DFT results

formula; case; theory; remark; result
MoTe2 (2H polytype, P63/mmc) containing 5.4×10²⁰ Os atoms per cm³ on 4.17% of its Mo lattice sites; bulk layered material, dopants in the neutral charge state, periodically repeated, pristine-host r2SCAN+rVV10 cell, C2v (mm2) point symmetry at the dopant site, without SOC; r²SCAN on r²SCAN+rVV10 geometries; not checked against measurements; "shift of the valence band edge on doping (aligned at the host's cores) -0.052 eV; spectral weight kept by the valence band edge 90 %; share of the valence band edge on Os 3.4 %; shift of the conduction band edge on doping (aligned at the host's cores) -0.001 eV; spectral weight kept by the conduction band edge 73 %; share of the conduction band edge on Os 4.2 %"
Zr-doped rutile GeO2 (P42/mnm) with 6.25% of the Ge sites substituted (2.2×10²¹ cm⁻³); neutral dopants in a periodic supercell, undoped r2SCAN lattice parameters, without SOC; r2SCAN meta-GGA; not checked against measurements; "shift of the valence band edge on doping (aligned at the host's cores) -0.014 eV; spectral weight kept by the valence band edge 98 %; share of the valence band edge on Zr 0.1 %; shift of the conduction band edge on doping (aligned at the host's cores) 0.325 eV; spectral weight kept by the conduction band edge 88 %; share of the conduction band edge on Zr 0.6 %"
O-doped 4H-SiC (P6₃mc, 1.56% of Si sites substituted, 7.6×10²⁰ cm⁻³); supercell with periodic neutral dopants, hexagonal site, 4 nearest-neighbour C, lattice vectors of the undoped host (r2SCAN), site symmetry m, scalar-relativistic (no SOC); LAK on r²SCAN geometries; "not checked against measurements; another form is close in energy, and other methods may prefer it"; "shift of the valence band edge on doping (aligned at the host's cores) 0.052 eV; spectral weight kept by the valence band edge 73 %; share of the valence band edge on O 5.8 %; spin splitting of the valence band edge (minority minus majority) 0.014 eV; shift of the conduction band edge on doping (aligned at the host's cores) 0.040 eV; spectral weight kept by the conduction band edge 80 %"
GaAlAs2 in the P-4m2 structure with 12.5% Zn occupancy of the Al sublattice (1.4×10²¹ cm⁻³); ordered alloy supercell, periodic charge-neutral doping, pristine r2SCAN lattice constants, SOC not included; TASK on r²SCAN geometries; not checked against measurements; "shift of the valence band edge on doping (aligned at the host's cores) 0.184 eV; spectral weight kept by the valence band edge 94 %; share of the valence band edge on Zn 3.9 %; shift of the conduction band edge on doping (aligned at the host's cores) 0.092 eV; spectral weight kept by the conduction band edge 99 %; share of the conduction band edge on Zn 0.6 %"
substitutionally I-doped w-CdS (P6₃mc), I_S at 2.78% site fraction of the S sublattice, 5.5×10²⁰ cm⁻³; neutral dopants in a periodic supercell, lattice constants fixed at the undoped r2SCAN+rVV10 values, without SOC; LAK on r²SCAN geometries; not checked against measurements; "shift of the valence band edge on doping (aligned at the host's cores) -0.019 eV; spectral weight kept by the valence band edge 96 %; share of the valence band edge on I 0.8 %; shift of the conduction band edge on doping (aligned at the host's cores) -0.008 eV; spectral weight kept by the conduction band edge 99 %; share of the conduction band edge on I 0.8 %"
GaSb (F-43m) with 6.25% of the Sb atoms replaced by S (1.1×10²¹ cm⁻³); neutral dopants in a periodic supercell, lattice constants fixed at the undoped r2SCAN+rVV10 values, without SOC; TASK on r²SCAN geometries; not checked against measurements; "shift of the valence band edge on doping (aligned at the host's cores) -0.172 eV; spectral weight kept by the valence band edge 91 %; share of the valence band edge on S 1.9 %; shift of the conduction band edge on doping (aligned at the host's cores) -0.474 eV; spectral weight kept by the conduction band edge 83 %; share of the conduction band edge on S 4.3 %"
cubic SrTiO3 (Pm-3m) with a 4.17% Cl fraction on the O sublattice (2.1×10²¹ cm⁻³); neutral dopants in a periodic supercell, undoped r2SCAN lattice parameters, without SOC; HSE06 on r²SCAN geometries; "not checked against measurements; forms that distort the whole host were lower"; "shift of the valence band edge on doping (aligned at the host's cores) -0.070 eV; spectral weight kept by the valence band edge 96 %; share of the valence band edge on Cl 3.6 %; shift of the conduction band edge on doping (aligned at the host's cores) -0.016 eV; spectral weight kept by the conduction band edge 85 %; share of the conduction band edge on Cl 1.1 %"
CdTe (F-43m) with I on 6.25% of the Te sites (9.0×10²⁰ cm⁻³); periodic array of neutral dopants, at the undoped r2SCAN+rVV10 lattice, no spin-orbit coupling; r2SCAN meta-GGA; not checked against measurements; "shift of the valence band edge on doping (aligned at the host's cores) -0.099 eV; spectral weight kept by the valence band edge 95 %; share of the valence band edge on I 1.6 %; shift of the conduction band edge on doping (aligned at the host's cores) -0.090 eV; spectral weight kept by the conduction band edge 99 %; share of the conduction band edge on I 1.8 %"